First-principles data

When Al2CS [R-3m] is calculated with DFT-PBE, the formation energy is -0.39 eV per atom.
When orthorhombic gallium aluminum arsenide Ga₄AlAs₅ [Imm2] is calculated with HSE06@PBE, the calculated smallest direct gap is 1.397 eV. Measurements on Al0.2Ga0.8As (alloy, F-43m) find a band gap of 1.76 eV (film, low temperature, -400 mV bias, photocurrent onset).